DFT results

According to r²SCAN, Cu3Zn2Si (space group P63/mmc) has an average Bader volume of Cu of 12.4 Å³, an average Bader volume of Zn of 12.7 Å³ and an average Bader volume of Si of 14.1 Å³.
According to r²SCAN, AlCu4Mn (space group Cmmm) has an average Bader volume of Mn of 11.3 Å³, an average Bader volume of Cu of 13.8 Å³ and an average Bader volume of Al of 7.6 Å³.